Simulation summary

r²SCAN+U gives SrCuZn(PO4)2 [P-1] a size of the Cu NMR quadrupolar coupling CQ of 95.7 MHz, a highest nuclear quadrupole resonance frequency of copper of 47.9 MHz, a Vzz(Zn) of -6.37 ×10²¹ V/m², a ηQ(Zn) of 0.33, a size of the Zn NMR quadrupolar coupling CQ of 18.8 MHz and a highest nuclear quadrupole resonance frequency of zinc of 5.53 MHz.
r²SCAN predicts that Ca3Cu4Zn4 [I-43m] has a size of the Cu NMR quadrupolar coupling CQ of 5.56 MHz, a highest nuclear quadrupole resonance frequency of copper of 2.78 MHz, a Vzz(Zn) of -6.34 ×10²¹ V/m², a ηQ(Zn) of 0.00, a size of the Zn NMR quadrupolar coupling CQ of 18.7 MHz and a highest nuclear quadrupole resonance frequency of zinc of 5.61 MHz.
r²SCAN gives Hf2Al3Ge2 [C2/m] a size of the Ge NMR quadrupolar coupling CQ of 25.2 MHz and a highest nuclear quadrupole resonance frequency of germanium of 4.19 MHz.
r²SCAN predicts that BaMgInGe2 [I-4m2] has a size of the Mg NMR quadrupolar coupling CQ of 1.29 MHz, a highest nuclear quadrupole resonance frequency of magnesium of 0.388 MHz, a Vzz(In) of 2.42 ×10²¹ V/m², a ηQ(In) of 0.00, a size of the In NMR quadrupolar coupling CQ of 45.1 MHz and a highest nuclear quadrupole resonance frequency of indium of 7.52 MHz.
r²SCAN predicts that ZrNbMo [I4mm] has a size of the Nb NMR quadrupolar coupling CQ of 38.5 MHz, a highest nuclear quadrupole resonance frequency of niobium of 6.42 MHz, a Vzz(Mo) of 3.51 ×10²¹ V/m², a ηQ(Mo) of 0.00, a size of the Mo NMR quadrupolar coupling CQ of 1.87 MHz and a highest nuclear quadrupole resonance frequency of molybdenum of 0.561 MHz.
r²SCAN+rVV10 predicts that K2Cu2PuSe4 [C2/m] has a size of the Cu NMR quadrupolar coupling CQ of 4.79 MHz and a highest nuclear quadrupole resonance frequency of copper of 2.66 MHz.
r²SCAN gives NbMn4Rh [F-43m] a size of the Mn NMR quadrupolar coupling CQ of 11.5 MHz, a highest nuclear quadrupole resonance frequency of manganese of 3.31 MHz, a Vzz(Rh) of 0.40 ×10²¹ V/m² and a ηQ(Rh) of 0.00.
r²SCAN gives Y3AgGa3Ge2 [P-62m] a size of the Ga NMR quadrupolar coupling CQ of 19.6 MHz, a highest nuclear quadrupole resonance frequency of gallium of 9.89 MHz, a Vzz(Ge) of -11.5 ×10²¹ V/m², a ηQ(Ge) of 0.00, a size of the Ge NMR quadrupolar coupling CQ of 54.3 MHz and a highest nuclear quadrupole resonance frequency of germanium of 9.05 MHz.
r²SCAN+U+rVV10 gives RbVBr5 [Imm2] a size of the V NMR quadrupolar coupling CQ of 13.8 MHz and a highest nuclear quadrupole resonance frequency of vanadium of 2.94 MHz.
r²SCAN predicts that MgTaCo2 [P4/mmm] has a size of the Ta NMR quadrupolar coupling CQ of 803 MHz, a highest nuclear quadrupole resonance frequency of tantalum of 172 MHz, a Vzz(Co) of -3.05 ×10²¹ V/m², a ηQ(Co) of 0.00, a size of the Co NMR quadrupolar coupling CQ of 30.9 MHz and a highest nuclear quadrupole resonance frequency of cobalt of 6.63 MHz.
r²SCAN gives SrCa2Mg [P4/mmm] a size of the Ca NMR quadrupolar coupling CQ of 0.045 MHz, a highest nuclear quadrupole resonance frequency of calcium of 0.010 MHz, a Vzz(Mg) of 0.19 ×10²¹ V/m², a ηQ(Mg) of 0.00, a size of the Mg NMR quadrupolar coupling CQ of 0.914 MHz and a highest nuclear quadrupole resonance frequency of magnesium of 0.274 MHz.
r²SCAN gives MnAs2 [Pnnm] a size of the As NMR quadrupolar coupling CQ of 92.7 MHz and a highest nuclear quadrupole resonance frequency of arsenic of 49.2 MHz.
r²SCAN predicts that Sr2CaZn9 [R-3m] has a size of the Ca NMR quadrupolar coupling CQ of 1.56 MHz and a highest nuclear quadrupole resonance frequency of calcium of 0.335 MHz.
r²SCAN gives BaNdZn3GaO7 [P63mc] a size of the Zn NMR quadrupolar coupling CQ of 13.9 MHz, a highest nuclear quadrupole resonance frequency of zinc of 4.00 MHz, a Vzz(Ga) of 2.17 ×10²¹ V/m², a ηQ(Ga) of 0.00, a size of the Ga NMR quadrupolar coupling CQ of 8.99 MHz and a highest nuclear quadrupole resonance frequency of gallium of 4.50 MHz.
r²SCAN+rVV10 gives Sr2Rh3PdBi4 [P-4m2] a size of the Pd NMR quadrupolar coupling CQ of 59.1 MHz and a highest nuclear quadrupole resonance frequency of palladium of 17.7 MHz.
r²SCAN gives Ba3Al2HfO8 [P-3m1] a size of the Hf NMR quadrupolar coupling CQ of 363 MHz and a highest nuclear quadrupole resonance frequency of hafnium of 77.9 MHz.
r²SCAN predicts that Zr3Cu2AuAl3 [P-62m] has a size of the Cu NMR quadrupolar coupling CQ of 19.5 MHz, a highest nuclear quadrupole resonance frequency of copper of 9.73 MHz, a Vzz(Al) of -0.79 ×10²¹ V/m², a ηQ(Al) of 0.54, a size of the Al NMR quadrupolar coupling CQ of 2.81 MHz and a highest nuclear quadrupole resonance frequency of aluminum of 0.803 MHz.
r²SCAN predicts that TiIr3Ga2 [P4/mmm] has a size of the Ga NMR quadrupolar coupling CQ of 6.88 MHz and a highest nuclear quadrupole resonance frequency of gallium of 3.44 MHz.
r²SCAN gives VPdAu2 [P21/m] a size of the Pd NMR quadrupolar coupling CQ of 53.9 MHz and a highest nuclear quadrupole resonance frequency of palladium of 15.1 MHz.
r²SCAN gives Sr2Au4In3Bi [P-4m2] a size of the Bi NMR quadrupolar coupling CQ of 265 MHz and a highest nuclear quadrupole resonance frequency of bismuth of 44.2 MHz.
r²SCAN+rVV10 predicts that Rb2BaGeBr6 [P21/c] has a size of the Ba NMR quadrupolar coupling CQ of 8.90 MHz, a highest nuclear quadrupole resonance frequency of barium of 4.45 MHz, a Vzz(Ge) of 0.86 ×10²¹ V/m², a ηQ(Ge) of 0.18, a size of the Ge NMR quadrupolar coupling CQ of 4.08 MHz and a highest nuclear quadrupole resonance frequency of germanium of 0.678 MHz.
r²SCAN+rVV10 predicts that Na2BiCl6 [C2/m] has a size of the Bi NMR quadrupolar coupling CQ of 45.3 MHz and a highest nuclear quadrupole resonance frequency of bismuth of 7.39 MHz.
r²SCAN predicts that ZrVFe [Imma] has a size of the V NMR quadrupolar coupling CQ of 1.95 MHz, a highest nuclear quadrupole resonance frequency of vanadium of 0.419 MHz, a Vzz(Fe) of -1.22 ×10²¹ V/m² and a ηQ(Fe) of 0.30.
r²SCAN predicts that LiAc3Ti2O9 [P-3m1] has a size of the Ti NMR quadrupolar coupling CQ of 2.66 MHz and a highest nuclear quadrupole resonance frequency of titanium of 0.570 MHz.
r²SCAN+rVV10 gives PbCdInBr5 [C2/c] a size of the In NMR quadrupolar coupling CQ of 126 MHz and a highest nuclear quadrupole resonance frequency of indium of 20.8 MHz.
r²SCAN gives KLiReF6 [P-31c] a size of the Li NMR quadrupolar coupling CQ of 0.0085 MHz, a highest nuclear quadrupole resonance frequency of lithium of 0.0043 MHz, a Vzz(Re) of 5.53 ×10²¹ V/m², a ηQ(Re) of 0.00, a size of the Re NMR quadrupolar coupling CQ of 260 MHz and a highest nuclear quadrupole resonance frequency of rhenium of 77.9 MHz.
r²SCAN+rVV10 gives RbNaAu2Se2 [Amm2] a size of the Na NMR quadrupolar coupling CQ of 1.67 MHz and a highest nuclear quadrupole resonance frequency of sodium of 0.920 MHz.
r²SCAN gives Ba2Pd5Ga4 [Fmmm] a size of the Ga NMR quadrupolar coupling CQ of 33.3 MHz and a highest nuclear quadrupole resonance frequency of gallium of 16.9 MHz.
r²SCAN gives Ba6SrIn2 [C2/m] a size of the In NMR quadrupolar coupling CQ of 117 MHz and a highest nuclear quadrupole resonance frequency of indium of 19.1 MHz.
r²SCAN+U predicts that Cu2AsPO7 [Cm] has a size of the As NMR quadrupolar coupling CQ of 121 MHz, a highest nuclear quadrupole resonance frequency of arsenic of 60.7 MHz, a Vzz(P) of 5.32 ×10²¹ V/m² and a ηQ(P) of 0.45.
r²SCAN gives auerbakhite (Tl2MnAs2S5) a size of the As NMR quadrupolar coupling CQ of 144 MHz and a highest nuclear quadrupole resonance frequency of arsenic of 72.9 MHz.
r²SCAN predicts that CsMgAsO4 [R-3] has a size of the Mg NMR quadrupolar coupling CQ of 0.303 MHz, a highest nuclear quadrupole resonance frequency of magnesium of 0.091 MHz, a Vzz(As) of -5.17 ×10²¹ V/m², a ηQ(As) of 0.00, a size of the As NMR quadrupolar coupling CQ of 38.9 MHz and a highest nuclear quadrupole resonance frequency of arsenic of 19.5 MHz.